First-principles data

Formula, Space group, System, Functional, Result
ZnCuRh4O8, F-43m, "-3.6% biaxial strain in the (111) plane, other dimensions held", DFT-PBE, density of states within about 0.4 eV of the Fermi energy 0.389 states/eV per atom; total energy per atom referenced to zero strain 38.60 meV atom⁻¹
HfNbSi2O8, P2, -, SevenNet-l3i5 (machine-learned potential), wavenumber of the lowest-lying optical phonon at the Brillouin zone centre (negative if imaginary) 87.47 cm⁻¹